In-doped polar orthorhombic ZrO2 (Pca2₁) with In on 6.25% of cation sites and charge-compensating vacancies on 1.56% of O sites, biaxially strained (-2%) (111) film, single Zr30In2O63 SQS, coherent polarization reversal, O-crossing path through Pbcm (cation planes traversed)
functional: r2SCAN+rVV10
average relative displacement of anions and cations on polarization reversal: 0.694 Å
average effective charge carried by an anion during switching: -2.02 e

O-deficient orthorhombic Pca2_1 ZrO2 with uncompensated vacancies on 1.56% of the O sites, (001) film, +2% biaxial strain, Zr32O63 supercell, uniform switching with O crossing the cation planes via Pbcm
functional: r2SCAN+rVV10
average relative displacement of anions and cations on polarization reversal: 0.723 Å
average effective charge carried by an anion during switching: -2.09 e

HfO2:(Mg,Mo) in the polar Pca2₁ phase, on 3.12% and 3.12% of cation sites respectively, at zero stress, one Hf30MgMoO64 SQS realization, spatially uniform switching, roles of polar and spacer layers exchanged
functional: r2SCAN+rVV10
average relative displacement of anions and cations on polarization reversal: 0.561 Å
average effective charge carried by an anion during switching: -1.96 e

ZrO2:(Ca,W) in the polar Pca2₁ phase, on 6.25% and 6.25% of cation sites respectively, at zero stress, one Zr28Ca2W2O64 SQS realization, spatially uniform switching, roles of polar and spacer layers exchanged
functional: r2SCAN+rVV10
average relative displacement of anions and cations on polarization reversal: 0.568 Å
average effective charge carried by an anion during switching: -1.98 e

Er-doped polar orthorhombic Hf0.5Zr0.5O2 (Pca2₁) with Er on 6.25% of cation sites and charge-compensating vacancies on 1.56% of O sites, (001) layer under equibiaxial strain of 0%, one Hf15Zr15Er2O63 special quasi-random cell, domain-wall-free polarization reversal through the tetragonal phase
functional: r2SCAN+rVV10
average relative displacement of anions and cations on polarization reversal: 0.536 Å
average effective charge carried by an anion during switching: -1.96 e

polar orthorhombic (Pca21) ZrO2 with Y on 3.12% of the cation sites, Gd on 3.12% of the cation sites and compensating vacancies on 1.56% of the O sites, stress-free, one quasi-random Zr30YGdO63 cell, uniform polarization reversal with the polar and spacer layers swapping roles
functional: r2SCAN+rVV10
average relative displacement of anions and cations on polarization reversal: 0.523 Å
average effective charge carried by an anion during switching: -1.97 e

wurtzite GaN with Be on 12.5% of the cation sites and Sn on 12.5% of the cation sites, stress-free, one quasi-random Ga36Be6Sn6N48 cell, uniform polarization reversal through the layered hexagonal structure
functional: r2SCAN+rVV10
average relative displacement of anions and cations on polarization reversal: 1.264 Å
average effective charge carried by an anion during switching: -2.97 e

Sc/Cl co-substituted polar orthorhombic Hf0.5Zr0.5O2, Sc at 6.25% of the cation sublattice and Cl at 3.12% of the anion sublattice, zero pressure, single Hf15Zr15Sc2O62Cl2 SQS realization, uniform (no nucleation or domain walls) switching via Pbcm with through-plane O displacement past the cations
functional: r2SCAN+rVV10
average relative displacement of anions and cations on polarization reversal: 0.673 Å
average effective charge carried by an anion during switching: -1.99 e

Y-doped polar orthorhombic HfO2 (Pca2₁) with Y on 12.5% of cation sites and charge-compensating vacancies on 3.12% of O sites, (001) layer under equibiaxial strain of 0%, one Hf28Y4O62 special quasi-random cell, domain-wall-free polarization reversal through the tetragonal phase
functional: r2SCAN+rVV10
remark: the tetragonal structure is distorted
average relative displacement of anions and cations on polarization reversal: 0.412 Å
average effective charge carried by an anion during switching: -1.98 e

HfO2:(Sc,W) in the polar Pca2₁ phase, on 12.5% and 6.25% of cation sites respectively, zero pressure, single Hf26Sc4W2O64 SQS realization, uniform (no nucleation or domain walls) switching via Pbcm with through-plane O displacement past the cations
functional: r2SCAN+rVV10
average relative displacement of anions and cations on polarization reversal: 0.711 Å
average effective charge carried by an anion during switching: -2.05 e

polar orthorhombic (Pca21) HfO2 with Ba on 3.12% of the cation sites and W on 3.12% of the cation sites, stress-free, one quasi-random Hf30BaWO64 cell, uniform polarization reversal through the tetragonal structure
functional: r2SCAN+rVV10
remark: the tetragonal structure is distorted
average relative displacement of anions and cations on polarization reversal: 0.569 Å
average effective charge carried by an anion during switching: -1.94 e

ZrO2:(Al,Ta) in the polar Pca2₁ phase, on 6.25% and 6.25% of cation sites respectively, (001) layer under equibiaxial strain of 0%, one Zr28Al2Ta2O64 special quasi-random cell, domain-wall-free polarization reversal through the tetragonal phase
functional: r2SCAN+rVV10
average relative displacement of anions and cations on polarization reversal: 0.499 Å
average effective charge carried by an anion during switching: -1.97 e

orthorhombic Pca2₁ ZrO2, film orientation (101), biaxial strain -1%, switching mode uniform, path via tetragonal
functional: r2SCAN+rVV10
average relative displacement of anions and cations on polarization reversal: 0.594 Å
average effective charge carried by an anion during switching: -1.98 e

polar orthorhombic (space group No. 29) ZrO2 with Sc on 6.25% of cation sites, compensating V_O on 1.56% and uncompensated V_O on 3.12% of O sites, unstressed, one Zr30Sc2O61 SQS, uniform polarization inversion, polar → tetragonal → reversed polar
functional: r2SCAN+rVV10
average relative displacement of anions and cations on polarization reversal: 0.551 Å
average effective charge carried by an anion during switching: -1.97 e

polar orthorhombic (Pca21) Hf0.5Zr0.5O2 with N on 3.12% of the anion sites and F on 3.12% of the anion sites, at zero stress, one Hf16Zr16O60N2F2 SQS realization, spatially uniform switching, roles of polar and spacer layers exchanged
functional: r2SCAN+rVV10
average relative displacement of anions and cations on polarization reversal: 0.539 Å
average effective charge carried by an anion during switching: -1.94 e

polar orthorhombic (Pca21) ZrO2 with Se on 6.25% of the anion sites, stress-free, Zr32O60Se4 cell, uniform polarization reversal through the tetragonal structure
functional: r2SCAN+rVV10
remark: the tetragonal structure is no minimum here, so the path may pass by others
average relative displacement of anions and cations on polarization reversal: 0.687 Å
average effective charge carried by an anion during switching: -1.97 e

Sc-doped polar orthorhombic HfO2 (Pca2₁) with Sc on 6.25% of cation sites and charge-compensating vacancies on 1.56% of O sites, ε = +1% (biaxial), (001) film, Hf30Sc2O63 SQS supercell, uniform P reversal, spacer and polar layers trading places
functional: r2SCAN+rVV10
average relative displacement of anions and cations on polarization reversal: 0.528 Å
average effective charge carried by an anion during switching: -1.91 e

Sc-doped polar orthorhombic ZrO2 (Pca2₁) with Sc on 12.5% of cation sites and charge-compensating vacancies on 3.12% of O sites, (001) layer under equibiaxial strain of 0%, one Zr28Sc4O62 special quasi-random cell, domain-wall-free polarization reversal through the tetragonal phase
functional: r2SCAN+rVV10
average relative displacement of anions and cations on polarization reversal: 0.442 Å
average effective charge carried by an anion during switching: -1.98 e

Zn-doped polar orthorhombic Hf0.5Zr0.5O2 (Pca2₁) with Zn on 3.12% of cation sites and charge-compensating vacancies on 1.56% of O sites, (111) layer under equibiaxial strain of -2%, one Zr16Hf15ZnO63 special quasi-random cell, domain-wall-free polarization reversal through the tetragonal phase
functional: r2SCAN+rVV10
remark: the tetragonal structure is distorted
average relative displacement of anions and cations on polarization reversal: 0.555 Å
average effective charge carried by an anion during switching: -1.97 e

Mg-Hf co-doped wurtzite AlN with 8.33% Mg and 8.33% Hf on the cation sites, (0001) thin film, in-plane biaxial strain -1%, one Al40Mg4Hf4N48 quasirandom supercell, homogeneous ferroelectric switching along the path through the planar h-BN-like configuration
functional: r2SCAN+rVV10
average relative displacement of anions and cations on polarization reversal: 1.178 Å
average effective charge carried by an anion during switching: -2.96 e

wurtzite Zn0.67Mg0.33O doped with La (8.33% of cation sites), charge-compensated by cation vacancies (4.17% of cation sites), cell relaxed to zero stress, single Zn26Mg16La4O48 SQS, all units switched together via the layered hexagonal phase
functional: r2SCAN+rVV10
remark: includes an atom's hop to another site
average relative displacement of anions and cations on polarization reversal: 1.215 Å
average effective charge carried by an anion during switching: -2.01 e

Tm-doped polar orthorhombic HfO2 (Pca2₁) with Tm on 6.25% of cation sites and charge-compensating vacancies on 1.56% of O sites, unstressed, one Hf30Tm2O63 SQS, uniform polarization inversion, polar → tetragonal → reversed polar
functional: r2SCAN+rVV10
remark: the tetragonal structure is distorted
average relative displacement of anions and cations on polarization reversal: 0.540 Å
average effective charge carried by an anion during switching: -1.95 e

wurtzite ZnO with Be on 25% of the cation sites, (0001) film at +3% biaxial strain, one quasi-random Zn36Be12O48 cell, uniform polarization reversal through the layered hexagonal structure
functional: r2SCAN+rVV10
average relative displacement of anions and cations on polarization reversal: 1.029 Å
average effective charge carried by an anion during switching: -2.07 e

Sr-Hf co-doped wurtzite GaN with 12.5% Sr and 12.5% Hf on the cation sites, cell relaxed to zero stress, single Ga36Sr6Hf6N48 SQS, all units switched together via the layered hexagonal phase
functional: r2SCAN+rVV10
average relative displacement of anions and cations on polarization reversal: 1.249 Å
average effective charge carried by an anion during switching: -3.02 e

polar orthorhombic (Pca21) ZrO2 with Ge on 6.25% of the cation sites and Sn on 6.25% of the cation sites, stress-free, one quasi-random Zr28Ge2Sn2O64 cell, uniform polarization reversal with the polar and spacer layers swapping roles
functional: r2SCAN+rVV10
average relative displacement of anions and cations on polarization reversal: 0.406 Å
average effective charge carried by an anion during switching: -1.94 e

La/F co-substituted polar orthorhombic Hf0.5Zr0.5O2, La at 3.12% of the cation sublattice and F at 1.56% of the anion sublattice, zero pressure, single Zr16Hf15LaO63F SQS realization, uniform (no nucleation or domain walls) switching via Pbcm with through-plane O displacement past the cations
functional: r2SCAN+rVV10
average relative displacement of anions and cations on polarization reversal: 0.705 Å
average effective charge carried by an anion during switching: -2.00 e

Ti-substituted Pca2₁ HfO2, 6.25% of cation sites, (001) layer under equibiaxial strain of 0%, one Hf30Ti2O64 special quasi-random cell, domain-wall-free polarization reversal through the tetragonal phase
functional: r2SCAN+rVV10
average relative displacement of anions and cations on polarization reversal: 0.567 Å
average effective charge carried by an anion during switching: -1.95 e

O-deficient orthorhombic Pca2_1 Hf0.5Zr0.5O2 with uncompensated vacancies on 1.56% of the O sites, ε = +2% (biaxial), (111) film, Hf16Zr16O63 SQS supercell, uniform P reversal, spacer and polar layers trading places
functional: r2SCAN+rVV10
average relative displacement of anions and cations on polarization reversal: 0.538 Å
average effective charge carried by an anion during switching: -1.98 e